Calculated properties

Calculations on a freestanding sheet of WRe$_{2}$S$_{3}$Se$_{3}$ (under an in-plane biaxial strain of +1%) with PET-OMAD-S (machine-learned potential) yield an energy relative to the unstrained structure of 2.908 meV per atom and an average in-plane stress (tensile positive) of 1.547 N/m. With DFT-r2SCAN, we obtain for V$_{2}$HfTa$_{2}$C$_{5}$ [Immm, #71] ((010) in-plane biaxial strain of -0.8%) an energy relative to the unstrained structure of 3.118 meV per atom and a direction-averaged in-plane stress σ$_{ip}$ (positive for tension) of -6.076 GPa.